compound, symmetry, system, functional, result
In4Al2AsPSb4, C2, 2 GPa, HSE06, longest In bond length in the first coordination shell 2.766 Å; relative volume change -3.387 %
Mg2YAg3, P4/mmm, -, r2SCAN, V/N 19.9 A^3/atom